At the PBEsol+D3(BJ) level, a neutral gallium-on-aluminum antisite (Ga_{Al}) in ordered Ga₀.₂₅Al₀.₇₅N in P4̄3m (supercell size: 32 atoms, reference: pure elements) (remark: doubtful: it includes the strain energy of another functional's geometry) shows a defect formation energy of 1.83 eV.
According to MACE-MPA-0 (machine-learned potential), a neutral phosphorus-on-bromine antisite (P_{Br}) (2-fold site) in Sc₂PBr₃ in P4/mmm (supercell size: 24 atoms, reference: pure elements) has a defect formation energy of 3.41 eV.
At the rev-vdW-DF2 level, WSSe in Imm2 shows a volume of 19.6 Å³ per atom.
At the AM05 level, ScGaO3 in R3c shows an energy of formation of -2.69 eV per atom.